Computed values

gaseous Cr(CO)6, name: hexacarbonylchromium by B2GP-PLYP-D3(BJ)//ωB97X-D3(BJ) (remark: not checked against measurements; spin-contaminated) → adiabatic electron affinity 0.13 eV, anion vertical detachment energy 1.37 eV
gaseous BH(OH2), name: aquahydridoboron by ωB97M-V//ωB97X-D3(BJ) (remark: not checked against measurements; a structure keeps a stray imaginary mode; the neutral has a lower form; more diffuse functions might bind the anion more) → adiabatic electron affinity (the anion is in loosely held pieces) 3.59 eV
gaseous TaCl3Br, name: bromotrichlorotantalum by r²SCAN-D4//ωB97X-D3(BJ) (remark: not checked against measurements; a ground state's spin is unsure) → adiabatic electron affinity 1.78 eV, anion vertical detachment energy 2.20 eV
gaseous Fe(CO)2(NO), name: dicarbonyl(nitrosyl)iron by r²SCAN-D4//ωB97X-D3(BJ) (remark: not checked against measurements; a ground state's spin is unsure) → adiabatic electron affinity 2.02 eV
gaseous (CH3)2NCHCH3 by ωB97M-V//ωB97X-D3(BJ) (remark: not checked against measurements; the ion is at best metastable) → adiabatic electron affinity -0.35 eV
gaseous CH2FCH2F, name: 1,2-difluoroethane by r²SCAN-D4//ωB97X-D3(BJ) (remark: not checked against measurements; the ion is at best metastable; a dipole-bound anion wouldn't show in this basis) → adiabatic electron affinity (the anion is in loosely held pieces) -0.53 eV
gaseous NiMe, name: methylnickel by PBE0-D3(BJ)//ωB97X-D3(BJ) (remark: not checked against measurements; a ground state's spin is unsure) → adiabatic electron affinity 0.47 eV, anion vertical detachment energy 0.52 eV
gaseous InMe(NH2), name: amido(methyl)indium by r²SCAN-D4//ωB97X-D3(BJ) (remark: not checked against measurements; a structure keeps a stray imaginary mode) → adiabatic electron affinity 1.41 eV, anion vertical detachment energy 1.58 eV
gaseous CoF2(NH2), name: amidodifluorocobalt by CCSD(T)//ωB97X-D3(BJ) (remark: not checked against measurements; a structure keeps a stray imaginary mode) → adiabatic electron affinity 2.81 eV
gaseous Ta(OH)3, name: trihydroxotantalum by B2GP-PLYP-D3(BJ)//ωB97X-D3(BJ) (remark: not checked against measurements; spin-contaminated; the ion is at best metastable) → adiabatic electron affinity -0.10 eV, anion vertical detachment energy 0.64 eV
gaseous EtCp, name: ethylcyclopentadienyl radical by CCSD(T)//ωB97X-D3(BJ) → adiabatic electron affinity 1.73 eV
gaseous ZrCl(OH)3, name: chlorotrihydroxozirconium by PBE0-D3(BJ)//ωB97X-D3(BJ) (remark: not checked against measurements; the ion is at best metastable; a dipole-bound anion wouldn't show in this basis) → adiabatic electron affinity -0.01 eV